Formula & Space group & Case & Functional & Frequency below which heat is carried (50%) [cm-1] & Frequency below which heat is carried (90%) [cm-1] \\
\hline
orthorhombic Ba2OTe & Cmcm & at 300 K & r²SCAN+rVV10 & 46 & 224 \\
rhombohedral Mg2RhIrO6 & R3 & at 300 K & r²SCAN & 74 & 147 \\